DFT results

According to r2SCAN, a (112)-oriented surface of PtIrLuSi₂ (P4/nmm) has a surface energy of 1.6 J/m2.
According to r²SCAN+rVV10, a (102)-oriented surface of chalcopyrite GaCuSe₂ has a surface energy of 0.6 J/m2.
According to r2SCAN, the (120) surface of Zn3MoN4 (Pmn21) has a surface energy of 1.1 J/m2.
At the r2SCAN level, a (213)-oriented surface of AgCs₂F₆ (I4/mmm) shows a surface energy of 0.1 J/m2.
According to r2SCAN, the (112) surface of CdSbP (I212121) (remark: perhaps lowered by a distortion) has a surface energy of 0.5 J/m2.
According to r2SCAN, a (211)-oriented surface of Al₃Mn (P4₂/mnm) has a surface energy of 1.6 J/m2.
According to r2SCAN, a (111)-oriented surface of Al₃Ni (Pnma) (non-spin-polarized) has a surface energy of 1.4 J/m2.
At the r2SCAN level, a (201)-oriented surface of Mg₃CaO₄ (Cmmm) shows a surface energy of 0.8 J/m2.